Computed values

| Crystal | System | Method | Remark | Result |
|---|---|---|---|---|
| P-4m2 GaAlAs2 with 6.8×10²⁰ Mg atoms/cm³ occupying 6.25% of the Al positions | ordered alloy, periodic array of neutral dopants, at the undoped r2SCAN lattice, no spin-orbit coupling | HSE06 on r²SCAN geometries | not checked against measurements | height of the zone-center valley above the bottom of the conduction band in the pure host 0.051 eV; doping-induced shift of the Γ valley relative to the conduction band edge -0.001 eV; undoped-host energy of the Γ–M conduction valley 0.94 of the way from Γ toward M, measured from the CBM 0.254 eV; variation with doping of E_c − E_CBM for the valley at 0.94 of the way from Γ to M 0.017 eV |
| crystalline germanium (Fd-3m) with 6.8×10²⁰ cm⁻³ of vanadium impurities occupying 1.56% of the lattice sites | periodic array of neutral dopants, at the undoped r2SCAN lattice, no spin-orbit coupling, conduction band edge taken at L | r²SCAN | not checked against measurements | height of the zone-center valley above the bottom of the conduction band in the pure host -0.062 eV; doping-induced shift of the Γ valley relative to the conduction band edge 0.019 eV; CBM-referenced energy of the pristine host's conduction valley at 0.81 of the Γ→X path 0.346 eV; doping-induced shift of the conduction band valley at 0.81 of the way from Γ to X relative to the band edge 0.004 eV |